PBEsol predicts that CdAgCs2 [R3m] has a resistivity of a square wire of width 8 nm at 300 K of 43.3 μΩ cm.
r2SCAN+rVV10 predicts that Be3Ni2Zr [P6/mmm] has a calculated energy gap of 0.00 eV.
r²SCAN gives Y5AsS4 [Immm] a ΔEf of -2.19 eV per atom.
r2SCAN+U gives SnMnCdO4 [Imma] a maximum local moment m_max of 4.23 Bohr magnetons, a magnetization of 0.00 T, an absolute DOS spin polarization at EF of 0.00 % and an E(lowest non-FM order) − E(FM) of -7 meV per magnetic atom.
r²SCAN predicts that Ir2Mn [I4/mmm] has a chroma of 1, a lightness L* of 86, a redness (a*) of -1, a b* of 0.0, a smallest eigenvalue of the plasma frequency tensor of 3.65 eV and a ratio of the second-largest to the largest principal plasma energy of 0.97.
Meep, on r2SCAN predicts that Re2N [P63/mmc] has a 365 nm extinction ratio as a wire-grid polarizer of 58.3 dB and a wire grid polarizer transmission (365 nm) of 59 %.
DD-r2SCANH with spin-orbit coupling predicts that chalcopyrite silver gallium disulfide [I-42d] has a DD-r²SCANH direct–fundamental gap difference Eg,dir − Eg of 0.00 eV.
HSE06 gives CdMg14CuO16 [Pmmm] a HSE06-calculated position of the strongest infrared absorption line of 357 cm^-1, a HSE06 integrated intensity of the strongest infrared band of 5349 km/mol per formula unit, a volume-normalized sum of all IR mode intensities calculated with HSE06 of 63.64 km/mol per Å³, a fraction of the total IR intensity in the strongest line (HSE06) of 27 % and a highest zone-centre vibrational wavenumber from HSE06, excluding the LO shift of 648 cm^-1.
full matrix elements in PBEsol, on HSE06's bands gives BeSnP2 [I-42d] a μh from full matrix elements of 420 cm²/(V s).
perturbation theory (r2SCAN) gives BaSiN2 [Cmce] a high-frequency dielectric constant ε∞ used in the AMSET calculation of 4.9.
r2SCAN+rVV10 gives Ga4SrSe7 [Pc] (temperature: 300) a lattice thermal conductivity along the most conductive direction at 300 K (BTE, r2SCAN) of 0.86 W m-1 K-1, a κL (avg., isotopically pure, 300 K, r2SCAN-BTE) of 0.64 W m-1 K-1, a four-phonon scattering fraction for heat-carrying modes at 300 K from the Boltzmann transport equation with r2SCAN of 12.9 %, a thermal-conductivity-weighted median phonon mean free path at 300 K from r2SCAN BTE calculations of 14.3 nm, a lattice contribution to the thermal conductivity along a at 300 K (Boltzmann transport, r2SCAN functional) of 0.84 W m-1 K-1 and a lattice thermal conductivity along the b axis at 300 K (BTE, r2SCAN) of 0.52 W m-1 K-1.
r2SCAN, with independent particles predicts that OsYB2 [Pnma] has an imaginary part of the film's refractive index at 365 nm of 2.11 and a film n at 365 nm of 3.03.